{"compound": "Ti2CoSb", "space_group": "P21/m", "method": "PBEsol+DMFT", "largest long-lived d-shell local moment in the paramagnetic state [μ_B]": 0.136, "largest equal-time local magnetic moment of any d shell [μ_B]": 1.645, "m*/m_band": 1.240}
{"compound": "MgBe3Se4", "space_group": "P-43m", "system": "+1.5% biaxial strain in the (001) plane", "method": "HSE06+BSE", "refractive index at 589 nm including excitonic effects": 2.585}